{"formula": "Si(111) surface with each topmost Si atom bonded to one H atom", "case": "etch step (*Si)GeHCl2 + HF(g) + H2O(g) → *SiH + GeHCl2F(g) + H2O(g) (HF breaking the last Ge-Si back bond, with H2O as the proton's relay), 1.15 nm² cell", "xc": "r2SCAN+rVV10", "new Si-H bond length in the product [Å]": 1.50}
{"formula": "(0001) surface of β-Si3N4 with 6.0 NH2 nm⁻² and 6.0 NH nm⁻²", "case": "etch step (*N)2(*NH)SiF + H2(g) → (*N)2SiHF···*NH2 (H2 adding across the Si-N back bond (to *NH)), 1.50 nm² cell", "xc": "r2SCAN+rVV10", "new Si–H bond length in the product [Å]": 1.51, "new N–H bond length in the product [Å]": 1.04}
{"formula": "(2×1) Si0.5Ge0.5(100) with one hydrogen atom chemisorbed on each atom of the surface dimers", "case": "etch step (*Ge)2(*GeH)SiH + H(g) → (*Ge)(*GeH)SiH2 + *Ge• (H• breaking the Si-Ge back bond, from the Si side), at a site with one Si that starts bonded to H at 1.49, Ge at 2.38, Ge at 2.39 and Ge at 2.45 Å, whose 2.39 Å bond breaks, 1.22 nm² cell", "xc": "r2SCAN+rVV10", "remark": "one random arrangement of the alloy", "new Si-H bond length in the product [Å]": 1.50}
{"formula": "α-cristobalite SiO2(101) with 4.9 F per nm²", "case": "etch step (*O)3SiF + H(g) → (*O)2SiHF + *O• (H• breaking the Si-O back bond, from the Si side), 1.63 nm² cell", "xc": "r2SCAN+rVV10", "new Si-H bond length in the product [Å]": 1.46}